Calculated properties

[HSE06-D3(BJ)//r²SCAN+rVV10] clean Ge(111)-(2×2) adatom reconstruction, reaction Ga(CH3)3(g) → Ga(CH3)2* + CH3* (dissociative adsorption; Ga(CH3)2 goes to the Ge rest atom and CH3 to the Ge adatom) at an adatom and the nearest rest atom (bare Ge and bare Ge), surface supercell of 1.66 nm² (remark: r2SCAN+rVV10 missed its lab check on barriers): activation barrier (from the adsorbed state) = 0.32 eV, transition-state energy (relative to the separated reactants) = -0.63 eV, reverse barrier = 1.04 eV, overall barrier (largest rise from any state to a later one) = 0.32 eV
[rev-vdW-DF2//r²SCAN+rVV10] single-silanol-terminated (101) surface of α-cristobalite SiO₂ with a hydroxyl density of 4.9 nm⁻², etch step (*O)3Si(CH3) + Cl(g) → (*O)3Si(CH2•) + HCl(g) (Cl• taking H), in-plane cell area of 1.63 nm² (remark: r2SCAN+rVV10 missed its lab check on barriers; semilocal DFT tends to lower or remove radicals' barriers): activation barrier (from the adsorbed state) = 0.12 eV, overall barrier (largest rise from any state to a later one, desorption included) = 0.50 eV
[RPBE//r²SCAN+rVV10] otherwise clean AlN(10-10), reaction GaCl2* + H* → GaCl* + HCl(g) (elimination from an adsorbed fragment; the group's Cl leaves with the other site's H) at two bonded surface atoms (Al-H and N-GaCl2), 1.23 nm² cell (remark: not checked against measurements; the products lie above the transition state; the saddle covers only part of the step; the surface rearranged as it relaxed): activation barrier = 0.18 eV, overall barrier (largest rise from any state to a later one, desorption included) = 1.46 eV
[PBE0-D3(BJ) on r²SCAN+rVV10 geometries] GeSe in non-crystalline form, reaction Ge-Ge + NH3 → Ge-NH2 + H-Ge of one molecule with one Ge-Ge bond, at a 2.64 Å bond chosen as representative, where the Ge under attack is bound to 2 Se and 1 Ge and the departing Ge to 2 Se and 2 Ge, the latter's back bonds at 109°, 111° and 131° to the bond (remark: barely checked against measurements; a learned potential made the glass; other bonds change too; probably about 0.2 eV too low, to judge by coupled cluster on molecules): activation barrier (from the molecule's lowest state beside the bond) = 2.05 eV
[r²SCAN+rVV10] 4H-SiC(0001), with one H on each top Si atom, etch step (*C)3Si• + CF3I(g) → (*C)3SiI + CF3(g) (the dangling bond taking I from CF3I), 0.98 nm² cell (remark: this method missed its lab check on barriers; no saddle was found; on the hexagonally stacked one of this polytype's two terraces; semilocal DFT tends to lower or remove radicals' barriers): activation barrier (from the start of the path) = 0.00 eV, overall barrier (largest rise from any state to a later one, desorption included) = 0.09 eV
[RPBE//r²SCAN+rVV10] hydroxylated HfO₂ (monoclinic) (1̄11), 2.3 terminal + 2.3 bridging OH/nm^2, reaction O-H* + Ru(EtCp)(dmpd) → O-Ru(EtCp)* + Hdmpd (first ligand exchange; dmpd = 2,4-dimethylpentadienyl), surface supercell of 1.31 nm² (remark: r2SCAN+rVV10 missed its lab check on barriers; the saddle may be that of another motion): activation barrier (largest rise from a minimum to a saddle) = 1.53 eV, transition-state energy (relative to the separated reactants) = 1.98 eV, reverse barrier (largest rise from a minimum to a saddle) = 0.62 eV
[RPBE//r²SCAN+rVV10] tetragonal-phase SrTiO₃(001), SrO-terminated and hydroxylated (3.3 Sr–OH–Sr bridges and 3.3 lattice OH per nm²), etch step *Ti + *OH + HF(g) + NH3(g) → *Ti-F + H2O(g) + NH3(g) (HF turning OH into H2O, with NH3 as the proton's relay, with its F going to Ti), cell area 1.21 nm² (remark: not checked against measurements; a higher saddle may lie on the way; the saddle covers only a later part of the step; the surface is metastable, as it has a lower form): activation barrier (from the start of the path) = 0.82 eV, transition-state energy (relative to the separated reactants) = -0.66 eV
[rev-vdW-DF2//r²SCAN+rVV10] (112̄0)-oriented α-AlF₃, ligand transfer F* + SiHCl(CH3)2 → Cl* + SiHF(CH3)2, which hands Cl to a top Al atom (originally bonded to 5 F), cell area 1.39 nm² (remark: r2SCAN+rVV10 missed its lab check on barriers; a lower path may exist): activation barrier (from the adsorbed state) = 0.77 eV, transition-state energy (relative to the separated reactants) = -0.12 eV, reverse barrier (from the adsorbed products) = 0.43 eV
[HSE06-D3(BJ)//r²SCAN+rVV10 with a CCSD(T) cluster correction] otherwise H-covered Si(001)-2×1, with its top layer of Ge, reaction B(C2H5)2* → BH(C2H5)* + C2H4(g) (β-hydride elimination; the group's β H atom goes to the B atom that bore the alkyl) at the two atoms of one dimer (Ge-B(C2H5)2 and Ge-H), 2.36 nm² cell (remark: not checked against measurements; no saddle was found): activation barrier = 1.60 eV
[r²SCAN+rVV10] InGaZnO₄ in non-crystalline form, reaction Ga-O + NH3 → Ga-NH2 + H-O of one molecule with one Ga-O bond, reaction at Ga in 4-fold O coordination, cleaving a representative 1.84 Å bond to O that is linked to 2 Ga and 1 Zn at 118° and 122° to the cleaved bond (remark: barely checked against measurements; a learned potential made the glass; other bonds change too; probably about 0.2 eV too low, to judge by coupled cluster on molecules; the search is unsure in glasses with a metal; includes the molecule's move from another atom, where it may react more easily; the attacked bond doesn't fully break): activation barrier (from the molecule's lowest state beside the bond) = 1.80 eV
[HSE06-D3(BJ)//r²SCAN+rVV10] β-Si3N4(0001) with 6.0 NH2 and 6.0 NH per nm², etch step (*N)HfF3 + HF(g) + H2O(g) → *NH + HfF4(g) + H2O(g) (HF breaking the last Hf-N back bond, with H2O as the proton's relay; once the site has reacted with 2 HF; Hf in place of the reacting Si atom; the site also has a dative bond to *NH2), 1.50 nm² cell (remark: r2SCAN+rVV10 missed its lab check on barriers; a higher saddle may lie on the way): activation barrier (from the adsorbed state) = 1.14 eV, transition-state energy (relative to the separated reactants) = -0.31 eV, reverse barrier (from the adsorbed products) = 1.57 eV, overall barrier (largest rise from any state to a later one, desorption included) = 2.54 eV
[r²SCAN+rVV10] hydroxylated wurtzite ZnO(10-10), with 3.0 terminal OH, 3.0 bridging OH and 3.0 H2O per nm², etch step *Zn + *OH + HF(g) + H2O(g) → *Zn-F + H2O(g) + H2O(g) (HF turning OH into H2O, with H2O as the proton's relay), in-plane cell area of 1.34 nm² (remark: not checked against measurements): activation barrier (from the adsorbed state) = 0.24 eV, transition-state energy (relative to the separated reactants) = -1.19 eV, reverse barrier (from the adsorbed products) = 0.30 eV, overall barrier (largest rise from any state to a later one, desorption included) = 1.16 eV
[RPBE//r²SCAN+rVV10] LaCl3(10-10), ligand transfer Cl* + Al(CH3)3 → CH3* + AlCl(CH3)2, which hands CH3 to a top La atom (originally bonded to 8 Cl), 1.96 nm² cell (remark: r2SCAN+rVV10 missed its lab check on barriers; a lower path may exist): activation barrier (from the adsorbed state) = 1.38 eV, transition-state energy (relative to the separated reactants) = 1.52 eV, reverse barrier (from the adsorbed products) = 0.08 eV, overall barrier (largest rise from any state to a later one, desorption included) = 1.52 eV
[r²SCAN on r²SCAN+rVV10 geometries] HfSiO₄ in non-crystalline form, reaction Hf-O + HBr → Hf-Br + H-O of one molecule with one Hf-O bond, one typical site: 2.11 Å bond, attacked Hf with 6 O neighbors, leaving O with 1 Si and 2 Hf neighbors, angles to the bond 92° and 135° (remark: barely checked against measurements; a learned potential made the glass; probably about 0.2 eV too low, to judge by coupled cluster on molecules; the search is unsure in glasses with a metal; next to no barrier is left with zero-point energy; the attacked bond doesn't fully break): activation barrier (from the molecule's lowest state beside the bond) = 0.04 eV
[r²SCAN+rVV10] adsorbate-free GaN(101̄0), etch step F2(g) → 2 F (each on 1 Ga) (F2 breaking its F-F bond), in-plane cell area of 0.99 nm² (remark: not checked against measurements; a spin crossing wasn't calculated; no saddle was found): activation barrier (from the start of the path) = 0.00 eV
[r²SCAN+rVV10] a-Si:H with C_H = 10 at.% (simulation cell: H₁₂Si₁₀₈), reaction Si-H + HCl → Si-Cl + H2 of one molecule with one Si-H bond, one typical site, bond length 1.5 Å, first shell of attacked Si: H 1.50 Å, Si 2.38 Å, Si 2.39 Å, Si 2.41 Å, first shell of leaving H: 1 Si (remark: barely checked against measurements; a learned potential made the glass; probably about 0.2 eV too low, to judge by coupled cluster on molecules): activation barrier (from the molecule's lowest state beside the bond) = 0.43 eV
[HSE06-D3(BJ)//r²SCAN+rVV10] otherwise H-covered diamond(110), reaction CH3* + H* → CH4(g) (recombinative desorption) at two bonded surface atoms (C-CH3 and C-H), 1.07 nm² cell (remark: r2SCAN+rVV10 missed its lab check on barriers; a higher saddle may lie on the way; the saddle covers only part of the step): activation barrier (from the start of the path) = 3.20 eV, reverse barrier (from the adsorbed products) = 1.15 eV
[ωB97M-V//r²SCAN+rVV10] bare (010) surface of β-Ga₂O₃, ligand transfer O* + TiF4 → O-TiF3* + F*, which hands F to a top Ga atom (originally bonded to 3 O), cell area 1.37 nm² (remark: not checked against measurements; a higher saddle may lie on the way; the saddle may be that of another motion; the surface is metastable, as it has a lower form): activation barrier (from the adsorbed state) = 0.02 eV, transition-state energy (relative to the separated reactants) = -3.07 eV, reverse barrier = 0.08 eV
[RPBE//r²SCAN+rVV10] amorphous Si2N2O with 1.7 NH2, 3.4 OH and 3.4 NH per nm², etch step (*N)(*O)2Si(NH2) + HF(g) + NH3(g) → (*N)(*O)SiF(NH2) + *OH + NH3(g) (HF breaking the Si-O back bond, with NH3 as the proton's relay), at the Si that starts bonded to O at 1.63, O at 1.64, N at 1.71 and N at 1.72 Å, whose 1.63 Å bond breaks, 1.18 nm² cell (remark: r2SCAN+rVV10 missed its lab check on barriers; a higher saddle may lie on the way; a proton is already shared or passed in the adsorbed state; its edge-sharing tetrahedra may be unusually reactive; one patch of a glass that a learned potential made; one site of one small amorphous model; other bonds change too; the saddle covers only a later part of the step; the surface is metastable, as it has a lower form): activation barrier (from the adsorbed state) = 1.29 eV
[RPBE//r²SCAN+rVV10] hydrogen-passivated Si(100)-2×1 surface with one H bonded to each dimer Si atom, reaction Si-H* + B(OEt)3 → Si-B(OEt)2* + EtOH (ligand exchange on a hydrogen-ended surface), simulation cell of area 1.18 nm² (remark: not checked against measurements): activation barrier (from the adsorbed state) = 2.13 eV, transition-state energy (relative to the separated reactants) = 2.51 eV, reverse barrier (from the adsorbed products) = 0.66 eV, overall barrier (largest rise from any state to a later one, desorption included) = 2.51 eV
[RPBE//r²SCAN+rVV10] bare Ir(111), reaction Et* → CH2=CH2* + H* (ligand's decomposition on a metal; following C2H6 → Et* + H), 1.02 nm² cell: activation barrier = 0.65 eV, reverse barrier (from an intermediate) = 0.53 eV
[rev-vdW-DF2//r²SCAN+rVV10] hydroxylated Al₂O₃(0001) of the α phase, with 15.3 bridging OH groups per nm², reaction O-H* + GeCl4 → O-GeCl3* + HCl (first ligand exchange), simulation cell of area 1.37 nm² (remark: r2SCAN+rVV10 missed its lab check on barriers): activation barrier (from the adsorbed state) = 0.53 eV, transition-state energy (relative to the separated reactants) = 0.08 eV, overall barrier (largest rise from any state to a later one, desorption included) = 0.61 eV
[r²SCAN+rVV10] adsorbate-free InAs(110), etch step (*As)(*Br)InBr2 → the surface without it + InBr3(g) (InBr3 leaving; once the site has reacted with 3 Br2), cell area 1.57 nm² (remark: not checked against measurements; a lower path may exist; no saddle was found): activation barrier = 1.43 eV
[ωB97M-V//r²SCAN+rVV10] hydroxylated anatase TiO₂(001) with 4.7 terminal OH/nm², reaction O-H* + TiF4 → O-TiF3* + HF (first ligand exchange), surface supercell of 1.28 nm² (remark: r2SCAN+rVV10 missed its lab check on barriers; the saddle covers only part of the step): activation barrier (from the adsorbed state) = 0.59 eV, transition-state energy (relative to the separated reactants) = -0.48 eV, reverse barrier (from the adsorbed products) = 0.15 eV, overall barrier (largest rise from any state to a later one, desorption included) = 0.77 eV
[RPBE//r²SCAN+rVV10] LiF(100) slab, ligand transfer F* + AlCl(CH3)2 → Cl* + AlF(CH3)2, which hands Cl to a top Li atom (originally bonded to 5 F), cell area 1.18 nm² (remark: r2SCAN+rVV10 missed its lab check on barriers; no saddle was found): activation barrier (from the adsorbed state) = 0.70 eV
[RPBE//r²SCAN+rVV10] otherwise clean Ge(111)2×2 with adatoms, reaction CH3* + H* → CH4(g) (recombinative desorption) at an adatom and the nearest rest atom (Ge-CH3 and Sn-H), surface supercell of 1.66 nm² (remark: r2SCAN+rVV10 missed its lab check on barriers): activation barrier = 2.04 eV, reverse barrier (from the adsorbed products) = 2.68 eV
[rev-vdW-DF2//r²SCAN+rVV10] hydroxylated monoclinic ZrO₂(1̄11) surface bearing 4.5 bridging OH per nm², reaction O-H* + HfCp(NMe2)3 → O-Hf(C5H5)(NMe2)2* + HNMe2 (first ligand exchange), simulation cell of area 1.33 nm² (remark: r2SCAN+rVV10 missed its lab check on barriers): activation barrier (from the adsorbed state) = 0.29 eV, transition-state energy (relative to the separated reactants) = -0.90 eV, reverse barrier (from the adsorbed products) = 1.16 eV, overall barrier (largest rise from any state to a later one, desorption included) = 0.29 eV
[HSE06-D3(BJ)//r²SCAN+rVV10] otherwise clean GaSb(110), reaction SiH3* → SiH2* + H* (decomposition of an adsorbed fragment; the group's H moves to a surface Ga atom that is two bonds from its site, and its Si atom bonds to a surface Sb atom that is bonded to its site) at two bonded surface atoms (Ga-SiH3 and Sb-H), 1.58 nm² cell (remark: r2SCAN+rVV10 missed its lab check on barriers): activation barrier = 1.36 eV, reverse barrier = 0.62 eV
[RPBE//r²SCAN+rVV10] adsorbate-free TiN(100), etch step CF4(g) → CF3 (on 2 Ti) + F (on 1 Ti) (CF4 breaking its C-F bond), cell area 1.16 nm² (remark: not checked against measurements): activation barrier (from the adsorbed state) = 0.94 eV, transition-state energy (relative to the separated reactants) = 1.16 eV, reverse barrier = 2.78 eV, overall barrier (largest rise from any state to a later one) = 1.16 eV
[HSE06-D3(BJ)//r²SCAN+rVV10] hydroxylated bixbyite In2O3(111), with 3.4 bridging OH per nm², reaction O-GaCl2* + H2O → O-GaCl(OH)* + HCl (co-reactant's ligand exchange; following O-H* + GaCl3 → O-GaCl2* + HCl; the grafted Ga is bonded to one O and one OH of the surface), 1.78 nm² cell (remark: r2SCAN+rVV10 missed its lab check on barriers; a lower path may exist; the barrier may be largely the molecule's release from another site): activation barrier (from the adsorbed state) = 1.41 eV, transition-state energy (relative to the separated reactants) = 0.38 eV, reverse barrier (from an intermediate) = 0.18 eV, overall barrier (largest rise from any state to a later one, desorption included) = 1.75 eV